Simulation summary

cubic ScSe(100) on orthorhombic Nd2S3(100) by r2SCAN+rVV10 with HSE06 band edges (remark: this method failed a lab check: a barrier's change between two metals on one substrate; 4f levels left out) => electron Schottky barrier -0.708 eV, hole Schottky barrier 2.14 eV
orthorhombic Ni3B(010) on cubic GaN(110) by r2SCAN+rVV10 with HSE06 band edges (remark: this method failed a lab check: a barrier's change between two metals on one substrate) => electron Schottky barrier 1.07 eV, hole Schottky barrier 1.93 eV
orthorhombic FeAl6(100) on tetragonal Ba2SnO4(001) by r2SCAN+rVV10 with HSE06 band edges (remark: this method failed a lab check: a barrier's change between two metals on one substrate) => electron Schottky barrier 0.207 eV, hole Schottky barrier 4.21 eV
Fm-3m VN(100) on Fm-3m Cs2TeCl6(100) by r2SCAN+rVV10 with HSE06 band edges (remark: this method failed a lab check: a barrier's change between two metals on one substrate) => electron Schottky barrier 0.603 eV, hole Schottky barrier 2.59 eV